DFT results

With DFT (PBEsol), we obtain for KAlTe2 (C2) (on the lattice of KAlSe2) a frequency of the lowest Γ-point optical mode (negative values denote imaginary frequencies) of 29.20 cm-1, an average electronic part of the relative permittivity of 5.481 and a n∞ (orientational average) of 2.341.
Calculations on barium scandium oxide (Ba3Sc4O9) (R-3m) (on the lattice of Ba3Lu4O9) with r2SCAN meta-GGA yield a frequency of the lowest Γ-point optical mode (negative values denote imaginary frequencies) of -34.28 cm-1, an average electronic part of the relative permittivity of 4.247, a n∞ (orientational average) of 2.061 and an optical anisotropy Δn (ne − no) of 0.061.